TM predicts that BaSrPt$_2$Ga$_2$ (space group P$\bar{3}$m1, trigonal) (remark: doubtful: it includes the strain energy of another functional's geometry) has a formation energy from the elements of -0.66 eV per atom. HSE predicts that LaZrAs (space group P4/nmm) has a density of states N(E) averaged over approximately E$_F$ ± 0.4 eV of 0.599 states/eV per atom.